Computed values

Task: estimate the PBEsol result for CdSiN2 (I-42d) (ε_biax = -2.4% in the (001) plane).
Answer: lowest optical-branch frequency at the BZ center (negative for an imaginary mode) 125.8 cm⁻¹, ⟨ε∞⟩ 5.733, static refractive index n(0) averaged over directions 2.394 and optical anisotropy Δn (ne − no) -0.067

Q: What does r2SCAN give for La2YAlO6 (R-3)?
A: The lowest optical-branch frequency at the BZ center (negative for an imaginary mode) is 79.31 cm⁻¹, the isotropic average of the lattice thermal conductivity tensor at 300 K is 2.115 W/(m K), the phonon thermal conductivity perpendicular to the c-axis at 300 K is 2.215 W/(m K), the κL along the c axis at 300 K is 1.913 W/(m K) and the average κL at 300 K (isotopically pure) is 2.115 W/(m K).

Task: estimate the PBEsol result for YLaInSn (F-43m).
Answer: lowest optical-branch frequency at the BZ center (negative for an imaginary mode) 104.6 cm⁻¹

Task: estimate the vdW-DF2 result for InN (uniaxial strain ε = -0.8% along [11-20]).
Answer: lowest optical-branch frequency at the BZ center (negative for an imaginary mode) 82.41 cm⁻¹

Task: estimate the LDA result for SnCl2 (C2/m) (-1.2% biaxial strain in the (100) plane).
Answer: lowest optical-branch frequency at the BZ center (negative for an imaginary mode) 38.35 cm⁻¹

Q: What does r2SCAN give for chalcopyrite ZnSiP2 (I-42d)?
A: The lowest optical-branch frequency at the BZ center (negative for an imaginary mode) is 109.3 cm⁻¹.

Task: estimate the PET-OMAD-S (machine-learned potential) result for In2Ga3P2Bi3 (R3m).
Answer: lowest optical-branch frequency at the BZ center (negative for an imaginary mode) 21.60 cm⁻¹

Task: estimate the PBEsol result for KBiO2 (C2/c).
Answer: lowest optical-branch frequency at the BZ center (negative for an imaginary mode) 64.18 cm⁻¹, ⟨ε∞⟩ 4.391 and static refractive index n(0) averaged over directions 2.095

Task: estimate the rVV10 result for ordered In0.5Ga0.5BiS (Cm).
Answer: lowest optical-branch frequency at the BZ center (negative for an imaginary mode) 39.98 cm⁻¹

Task: estimate the PBEsol result for SrCaPdGa (Amm2).
Answer: lowest optical-branch frequency at the BZ center (negative for an imaginary mode) 80.89 cm⁻¹, electron-phonon interaction constant lambda 0.327 and electron mean free path λ (300 K) 7.720 nm

Task: estimate the PBEsol result for AgRhCuSi (F-43m).
Answer: lowest optical-branch frequency at the BZ center (negative for an imaginary mode) 144.3 cm⁻¹

Q: What does PBEsol give for Ta2HfC2Si (I4mm)?
A: The lowest optical-branch frequency at the BZ center (negative for an imaginary mode) is 80.34 cm⁻¹.